First-principles data

At the CCSD(T)//ωB97X-D3(BJ) level, the gas-phase dissociation SiMeI → SiI + CH3 (remark: not checked against measurements) shows a bond dissociation energy at 0 K of 2.99 eV.

According to r2SCAN molecular dynamics, the recoil ejection of SiCl3 from the surface of Si0.5Ge0.5(100)-(2×1), with one H on each dimer atom, then modified (added HCl: 4.9 per nm²) (kick along the outward normal to the group SiCl3 as a whole, which has 1 Si-Ge bond to the surface and whose Si lies 1.18 Å below the highest atom, 1.22 nm² cell at 0 K) (remark: not checked against measurements; the threshold for a recoil of one of its atoms alone could be quite different) has a threshold recoil energy of 3.86 eV and a ratio of the threshold recoil energy to the frozen-atom removal energy of 1.41.

At the ωB97M-V//ωB97X-D3(BJ) level, the gas-phase dissociative electron attachment e⁻ + nPrCHO → nPr⁻ + HCO (parent molecule: butanal) (remark: not checked against measurements) shows a thermochemical threshold energy at 0 K of 3.61 eV.

At the r2SCAN ΔSCF on r2SCAN+rVV10 geometries level, an N atom (in C9H27N3Sn; bonded to H, 2 C and Sn) of reacted Sn(iPr)(NMe2)3 (turned into C9H27N3Sn (with H2 from the slab, on O)) on OH-terminated α-cristobalite SiO2(101) bearing 4.9 single Si–OH groups per square nanometer (adsorbed at an areal density of 0.61/nm²) (remark: its lab check passed, but had no case like this; other products may be lower) shows a core-level N 1s binding energy (from the vacuum level of the adsorbate-free surface, calibrated to one measured line) of 406.28 eV.

According to LAK on r2SCAN geometries, a Zn atom (bonded to 5 O; 2.49 Å from the defect) at interstitial H (charge +1; as a hydroxyl; nearest metals In at 2.5 Å, Zn at 2.5 Å, Zn at 2.5 Å, Zn at 2.7 Å and In at 2.8 Å) in amorphous In-Ga-Zn oxide (In:Ga:Zn = 1:1:4) (remark: such values missed their lab check; a learned potential made the glass; includes a lasting rearrangement of the glass) has a quadrupole coupling C_Q of ⁶⁷Zn of 17.8 MHz.

According to PBE0-D3(BJ)/SMD//B3LYP-D4, Si–H bond cleavage in the silicon cluster model SiH(SiH3)2-H by NH2O⁻ in aqueous solution (1 M etchant, 3 more waters treated explicitly, associative channel) (remark: this method missed its lab check) has a Gibbs energy of the reactant complex relative to the separated reactants (25 °C) of 27.1 kJ/mol, a Gibbs energy of the first transition state relative to the separated reactants (Si-O forms, 25 °C) of 28.7 kJ/mol, a Gibbs energy of the intermediate relative to the separated reactants (adduct, 25 °C) of 14.2 kJ/mol, a Gibbs energy of the second transition state relative to the separated reactants (Si-H breaks and H transfer, 25 °C) of 70.4 kJ/mol and a Gibbs energy of the product complex relative to the separated reactants (25 °C) of -31.6 kJ/mol.

According to r²SCAN, one H atom captured by the Si monovacancy in Si2Zr (Cmcm, No. 63) (energetically most favorable Si site) (remark: not checked against measurements) has a log10 of the vacancies per host atom needed to trap half of the H (100 °C) of -13.8, a log10 of the vacancies per host atom needed to trap half of the H (400 °C) of -7.8 and a log10 of the vacancies per host atom needed to trap half of the H (800 °C) of -5.1.

At the r²SCAN level, interstitial O in a-InGaZnO4 at a reduced density of 4.75 g/cm³ (at a site where it rests at charge 0 as a peroxide ion, with O bonded to Ga at 1.84 Å, and O bonded to Zn at 1.90 Å, In at 2.18 Å) (remark: a learned potential made the glass; not checked against measurements, and a related check on crystals missed; a single hole may be bound too weakly; one site in one model) shows an effective correlation energy U of -0.32 eV.

According to r2SCAN-D4//ωB97X-D3(BJ), the gas-phase dissociative electron attachment e⁻ + HCOOH → HOCO⁻ + H (parent molecule: formic acid) (remark: not checked against measurements) has a thermochemical threshold energy at 0 K of 2.79 eV.

At the scalar-relativistic r2SCAN level, an isolated neutral C–N atom pair (lowest-energy state found, classical scattering from the repulsive branch, N incident on C at rest, as a function of laboratory energy) (remark: not checked against measurements) shows a nuclear stopping cross section (at 217 eV) of 122 eV Å², a nuclear stopping cross section (at 650 eV) of 187 eV Å², a nuclear stopping cross section (at 2166 eV) of 219 eV Å² and a nuclear stopping cross section (at 6499 eV) of 214 eV Å².

According to r²SCAN, Co2Si2Y (I4/mmm, No. 139) (remark: not checked against measurements) has an electron-phonon coupling constant λ of 0.171, a transport electron-phonon coupling constant λ_tr (along a) of 0.191, a transport electron-phonon coupling constant λ_tr (along c) of 0.197 and a logarithmic average phonon energy ω_log of 26.8 meV.

According to RPBE on rescaled r2SCAN geometries, an isolated 1.88 nm thick (110) slab of CoSi2 (Fm-3m, No. 225) (10 ML, T = 300 K, I ∥ [001]) (remark: not checked against measurements) has a ballistic conductance per width of 11.5 G₀/nm, a ballistic conductance per cross-sectional area of 0.469 ×10¹⁵ S/m², a ratio to the bulk's ballistic conductance per area of 0.596 and a ratio to the bulk's conductivity (at the same constant relaxation time) of 0.354.